First-principles data

[r²SCAN+SOC] HfPtAl(10-10) surface (P-62m, No. 189), thickness t = 6.1 Å: γ_surf = 2.28 J/m2
[BLYP] LaZn2GaGe(100) surface (Imm2, No. 44), thickness t = 8.5 Å (remark: doubtful: it includes the strain energy of another functional's geometry): γ_surf = 0.59 J/m2
[DFT-PBEsol] CaCo2Sn2(100) surface (I4/mmm, No. 139), thickness t = 6.3 Å: γ_surf = 1.29 J/m2
[DFT-PBEsol] AgAu3Sn (C2/c), (010) surface, 14.8 Å film: γ_surf = 1.07 J/m2
[PET-OMAD-S (machine-learned potential)] Mg3MoN3(001) surface (Cmcm, No. 63), thickness t = 4.4 Å: γ_surf = 0.86 J/m2
[DFT-PBEsol] Ir5CoAl4(110) surface (P4/mmm, No. 123), thickness t = 6.3 Å: γ_surf = 2.31 J/m2
[r²SCAN+rVV10+SOC] TlBr (P63/mmc), (11-20) surface, 11.2 Å film: γ_surf = 0.24 J/m2
[DFT-HSE06] Ti5Cu(100) surface (Cmmm, No. 65), thickness t = 8.0 Å (remark: doubtful: it includes the strain energy of another functional's geometry): γ_surf = 1.84 J/m2
[vdW-DF-cx] TaW2Mo2(0001) surface (R-3m, No. 166), thickness t = 4.6 Å (remark: doubtful: it includes the strain energy of another functional's geometry): γ_surf = 3.53 J/m2
[DFT-HSE06] Hf6Fe5Ni (Immm), (001) surface, 19.8 Å film (remark: doubtful: it includes the strain energy of another functional's geometry): γ_surf = 2.71 J/m2
[DFT-PBEsol] LaAg8Te6 (R-3), (11-20) surface, 7.6 Å film: γ_surf = 0.39 J/m2
[DFT-r2SCAN] Au2Ag3In2(100) surface (C2/m, No. 12), thickness t = 9.6 Å: γ_surf = 0.77 J/m2